When trigonal CoNi3Cu2 (space group #164) is calculated with r²SCAN, the incompressibility is 196 GPa.